DFT results

r2SCAN run on VLi2F6 (space group P42/mnm), substitutional Pb on the Li site (Pb_Li), 1 in 8 finished: lattice parameter a = 4.741 angstrom, lattice parameter c = 9.332 angstrom, average of the 6 shortest interatomic distances from the doping site = 2.423 angstrom, relative variation of the volume per atom = 11.81 %